PBE0-D3(BJ)//ωB97X-D3(BJ) gives gaseous Co(O2CH)2⁺ (triplet, cation of: bis(formato)cobalt) an electronic energy of the quintet relative to the triplet of 0.46 eV. ωB97M-V//ωB97X-D3(BJ) gives gaseous WF2Cl⁻ (triplet, anion of: chlorodifluorotungsten) an electronic energy of the quintet relative to the triplet of 0.20 eV. ωB97M-V//ωB97X-D3(BJ) gives gaseous RhOCl (name: chlorooxorhodium) an electronic energy of the quintet relative to the triplet of 0.51 eV. r2SCAN-D4//ωB97X-D3(BJ) gives gaseous WCp(CO)⁺ (triplet, cation of: carbonyl(cyclopentadienyl)tungsten) an electronic energy of the quintet relative to the triplet of 0.33 eV. PBE0-D3(BJ)//ωB97X-D3(BJ) gives gaseous Mo(NtBu)Me⁻ (triplet, anion of: (tert-butylimido)(methyl)molybdenum) an electronic energy of the quintet relative to the triplet of 0.17 eV. PBE0-D3(BJ)//ωB97X-D3(BJ) gives gaseous WCp(NO) (name: (cyclopentadienyl)(nitrosyl)tungsten) (remark: a ground state's spin is unsure) an electronic energy of the quintet relative to the triplet of 0.13 eV and an electronic energy of the singlet relative to the triplet of 0.17 eV. ωB97M-V//ωB97X-D3(BJ) predicts that gaseous RuMeCl2⁺ (triplet, cation of: dichloro(methyl)ruthenium) (remark: a ground state's spin is unsure) has an electronic energy of the quintet relative to the triplet of 0.07 eV. r2SCAN-D4//ωB97X-D3(BJ) gives gaseous MoBr(CO)2⁺ (triplet, cation of: bromodicarbonylmolybdenum) (remark: a ground state's spin is unsure) an electronic energy of the quintet relative to the triplet of 0.39 eV. r2SCAN-D4//ωB97X-D3(BJ) gives gaseous PtOBr⁺ (triplet, cation of: bromooxoplatinum) an electronic energy of the quintet relative to the triplet of 1.16 eV. ωB97M-V//ωB97X-D3(BJ) predicts that gaseous RuMeCl2⁻ (triplet, anion of: dichloro(methyl)ruthenium) has an electronic energy of the quintet relative to the triplet of 0.46 eV. ωB97M-V//ωB97X-D3(BJ) predicts that gaseous RhF5 (name: rhodium pentafluoride) has an electronic energy of the quintet relative to the triplet of 0.52 eV. PBE0-D3(BJ)//ωB97X-D3(BJ) predicts that gaseous Ru(dmpd)⁻ (triplet, anion of: (2,4-dimethylpentadienyl)ruthenium) has an electronic energy of the quintet relative to the triplet of 0.37 eV.